Crystal & System & Theory & Remark & O 1s BE shift (initial state only) vs. mean O BE of the defect-free film [eV] & Defect-induced initial-state shift in the O 1s binding energy of the same atom [eV] \\
\hline
amorphous InGaZnO4 & O atom (bonded to 1 In and 2 Ga; 3.26 Å from the defect) at an O vacancy holding one H (charge +1; as H on metal; the missing O was bonded to 2 In and 2 Zn; nearest metals Zn at 1.9 Å, In at 2.0 Å, In at 2.4 Å, Zn at 2.5 Å and Zn at 3.8 Å) & r2SCAN meta-GGA & not checked against measurements; a learned potential made the glass; without the cell's charged background, about 0.2 eV higher per unit of positive charge; with the core hole its sign may differ & 0.19 & 0.01 \\